{"compound": "hcp Co", "space_group": "P63/mmc", "system": "Ru migration by the vacancy mechanism, path: the lowest for long-range travel, on Co's site, paired with a vacancy of Co", "method": "RPBE", "remark": "a rival form or path lies close; this method missed its lab check", "migration volume (positive if pressure raises the barrier) [Å^3]": 1.9, "strain derivative of the migration barrier for biaxial strain in the (001) plane (tensile positive) [meV/%]": -26, "lowest (signed) strain coefficient of the migration energy among orientations, under uniaxial tension along [100] [meV/%]": -38, "highest change in migration barrier per unit tensile strain over all orientations, uniaxial stress along [100] [meV/%]": 50}